DFT results

interstitial Ti near the interface of SiO2 on Si(001) (model 2), 1.0 Å into the Si from interface 1, bonded to 3 O + 1 Si at charge +2, bonded to 3 O + 1 Si at charge -1 by HSE (remark: one site in one model; one charge is only metastable; not converged with the cell's size) → +2/+1 CTL with respect to the VBM of Si -0.88 eV, CTL (+2/+1) depth below the Si CBM 2.01 eV, +2/+1 trap level above the valence band edge of amorphous SiO2 2.88 eV, Ec − E(+2/+1), amorphous SiO2 4.59 eV
O-vacancy–N complex near the interface of HfO2 on SiO2 on Si(001), in amorphous SiO2, 0.1 Å from interface 1, where the upper (001) face of Si meets SiO2 by HSE (remark: one site in one model; this method missed its lab check) → +1/0 CTL with respect to the VBM of Si 0.36 eV, 0/-1 CTL with respect to the VBM of Si 0.36 eV
interstitial H near the interface of Si3N4 on Si(111), 2.4 Å into the Si from interface 1, bonded to 1 Si at charge +1, bonded to 1 Si at charge -1 by HSE (remark: one site in one model; a metastable level; this method missed its lab check) → 0/-1 CTL with respect to the VBM of Si 0.92 eV, CTL (0/-1) depth below the Si CBM 0.21 eV, 0/-1 trap level above the valence band edge of amorphous Si3N4 2.39 eV, Ec − E(0/-1), amorphous Si3N4 2.05 eV
Si dangling bond backed by N_2O, with added S, in the interface region of Si4O5N2 on a Si(001) substrate, 4.1 Å from interface 1 on the amorphous Si4O5N2 side by r²SCAN (remark: one site in one model; one charge is only metastable; a lower structure may be missing; the passivant also bonds to other atoms; its rebonding leaves an atom further out short of a bond; the same calculation in HSE06 missed its lab check) → +1/-1 CTL with respect to the VBM of Si -0.01 eV
P_Si–H complex near the Si(001)/HfO2 interface, 0.4 Å deep in Si, interface 1, top HfO2/Si(001) interface by HSE (remark: one site in one model; the passivant doesn't stay bonded at the defect; includes a wider rearrangement of the stack; this method missed its lab check) → +2/0 CTL with respect to the VBM of Si 0.39 eV
interstitial O near the interface of Si2N2O on Si(001), 0.3 Å into the Si from interface 2, bonded to 2 Si at charge 0, bonded to 2 Si at charge -2 by r²SCAN (remark: one site in one model; a metastable level in HSE06; its rebonding leaves an atom further out short of a bond; the defect moves or rebonds away from this site; the same calculation in HSE06 missed its lab check) → -1/-2 CTL with respect to the VBM of Si 0.24 eV
interstitial H near the interface of ZrO2/SiO2 on Si(001), 1.4 Angstrom into the amorphous SiO2 layer from interface 2, the first SiO2–ZrO2 interface, bonded to 1 O at charge +1, to 3 Zr at charge -1 by r²SCAN (remark: one site in one model; its depth differs with its charge; the same calculation in HSE06 missed its lab check) → +1/-1 CTL with respect to the VBM of Si 0.53 eV